First-principles data

MgO$_{2}$Zn (No. 115) / SCAN / hole mass (harmonic mean over directions): 0.907 m_e
CdK$_{4}$Sb$_{2}$ (No. 166) / LDA / hole mass (harmonic mean over directions): 1.431 m_e / shear modulus (Hill average): 6.41 GPa / Young's modulus (Hill average): 16.76 GPa / elastic constant C11: 26.11 GPa / elastic constant C12: 8.40 GPa
rocksalt magnesium sulphide (No. 225) / PBE+D3(BJ) (remark: doubtful) / hole mass (harmonic mean over directions): 0.506 m_e
sphalerite (zinc(II) sulfide), (001) in-plane biaxial strain of +3%, no out-of-plane cell relaxation / optB88-vdW / hole mass (harmonic mean over directions): 0.365 m_e / energy relative to the unstrained cell: 15.53 meV/atom / mean in-plane stress, positive in tension: 4.125 GPa; vs experimental value: unstrained ZnS (zincblende, F-43m): hole mass 0.59 m_e (300 K)
3C-silicon carbide, -3% uniaxial strain parallel to [001] / GGA-PBE / hole mass (harmonic mean over directions): 0.492 m_e / energy relative to the unstrained cell: 9.264 meV/atom / uniaxial stress, positive in tension: -9.209 GPa; vs experimental value: unstrained SiC (3C, F-43m): hole mass 0.45 m_e
gallium(III) phosphide, ε$_{biax}$ = -0.5% in the (001) plane / GGA-PBEsol / hole mass (harmonic mean over directions): 0.209 m_e / shear modulus (Hill average): 53.25 GPa / Young's modulus (Hill average): 132.8 GPa / energy relative to the unstrained cell: 0.502 meV/atom / Poisson's ratio (Hill average): 0.247; vs experimental value: unstrained GaP (F-43m): Young's modulus 140 GPa, Poisson's ratio 0.31 (single crystal); unstrained GaP (cubic, F-43m): hole mass 0.6 m_e; unstrained GaP (zincblende, F-43m): shear modulus 58 GPa (isotropic polycrystal average)
zinc(II) selenide / PBEsol+D3(BJ) / hole mass (harmonic mean over directions): 0.202 m_e; vs experimental value: hole mass 0.6 m_e (zincblende)
Br$_{3}$ClNa$_{4}$ (No. 221) / rSCAN / hole mass (harmonic mean over directions): 1.096 m_e / energy of mixing from NaCl and NaBr in the Fm-3m structure: 9.070 meV/atom
2H-tin(IV) sulfide (No. 164), ε$_{biax}$ = +0.5% in the (0001) plane / PBE+D3(BJ) (remark: doubtful) / hole mass (harmonic mean over directions): 0.576 m_e
Al$_{4}$AsPSb$_{2}$ (No. 121) / GGA-PBEsol / hole mass (harmonic mean over directions): 0.214 m_e / shear modulus (Hill average): 34.28 GPa / Young's modulus (Hill average): 87.34 GPa / elastic constant C11: 96.25 GPa / elastic constant C12: 48.61 GPa
half-Heusler titanium nickel tin, at 2.5 gigapascals / WC / hole mass (harmonic mean over directions): 0.918 m_e
BInPSb (No. 160) / r2SCAN+rVV10 / hole mass (harmonic mean over directions): 0.163 m_e / shear modulus (Hill average): 48.85 GPa / Young's modulus (Hill average): 121.7 GPa / elastic constant C11: 148.3 GPa / elastic constant C12: 41.94 GPa
layered LiO$_{2}$Rh (No. 166) / GGA-PBE / hole mass (harmonic mean over directions): 3.329 m_e
BaAlGeH (P3m1), +2% biaxial strain in the (0001) plane, other dimensions held / BLYP (remark: doubtful) / hole mass (harmonic mean over directions): 0.184 m_e
CuAu-ordered GaInP$_{2}$, ε$_{biax}$ = +2% in the (001) plane / GGA-PBEsol / hole mass (harmonic mean over directions): 0.150 m_e / shear modulus (Hill average): 39.22 GPa / Young's modulus (Hill average): 98.71 GPa / elastic constant C11: 124.4 GPa / elastic constant C12: 27.96 GPa
rocksalt cesium fluoride, at 3 gigapascals / TASK / hole mass (harmonic mean over directions): 1.671 m_e
GaN$_{2}$Y (No. 156) / GGA-PBEsol (remark: doubtful) / hole mass (harmonic mean over directions): 1.686 m_e
calcium silicofluoride (No. 225) / vdW-DF-C09 (remark: doubtful) / hole mass (harmonic mean over directions): 4.667 m_e
cubic perovskite potassium tantalum oxide, ε$_{biax}$ = -2.4% in the (001) plane / GGA-PBE (remark: doubtful) / hole mass (harmonic mean over directions): 1.422 m_e
HfSiO4 (I41/amd) / GGA-PBE / hole mass (harmonic mean over directions): 2.426 m_e
PtS (P42/mmc), -2.25% uniaxial strain along [001], other dimensions held / GGA-PBEsol (remark: doubtful) / hole mass (harmonic mean over directions): 0.300 m_e
GaN$_{3}$Sc$_{2}$ (No. 139), under uniaxial strain of -4.5% in the [001] direction, other dimensions fixed / mBJ / hole mass (harmonic mean over directions): 0.439 m_e
cristobalite-like boron phosphate, ε$_{biax}$ = +1.5% in the (001) plane / r²SCAN (remark: doubtful) / hole mass (harmonic mean over directions): 2.833 m_e
AlInP$_{2}$ (No. 115) / GLLB-SC / hole mass (harmonic mean over directions): 0.302 m_e
Rb4I3Br (Pm-3m) / optB88-vdW / hole mass (harmonic mean over directions): 1.123 m_e / shear modulus (Hill average): 6.33 GPa / Young's modulus (Hill average): 16.31 GPa / highest zone-centre vibration of the computed cell: 95.74 cm⁻¹ / energy of mixing from RbI and RbBr in the Fm-3m structure: 12.86 meV/atom / Poisson's ratio (Hill average): 0.288
caesium hexafluorobromate (No. 148) / GGA-PBEsol (remark: doubtful) / hole mass (harmonic mean over directions): 3.732 m_e
Al$_{3}$AsP$_{2}$ (No. 119), using the Ga$_{3}$P$_{2}$As cell parameters / GGA-PBE / hole mass (harmonic mean over directions): 0.318 m_e
zinc-blende AlAs (F-43m), -3.6% uniaxial strain along [110] / r²SCAN / hole mass (harmonic mean over directions): 0.275 m_e / energy relative to the unstrained cell: 11.80 meV/atom / uniaxial stress, positive in tension: -4.627 GPa
MoSe$_{4}$Sr (No. 88) / r²SCAN / hole mass (harmonic mean over directions): 1.046 m_e
Mg$_{2}$N$_{2}$Sr (No. 164) / GGA-PBEsol / hole mass (harmonic mean over directions): 0.479 m_e / shear modulus (Hill average): 74.10 GPa / Young's modulus (Hill average): 178.1 GPa / elastic constant C11: 195.1 GPa / elastic constant C12: 52.82 GPa
antifluorite sodium selenide, at 2 gigapascals / mBJ (remark: doubtful) / hole mass (harmonic mean over directions): 1.504 m_e
thallium(I) hexafluorosilicate (No. 225) / GGA-PBE / hole mass (harmonic mean over directions): 1.220 m_e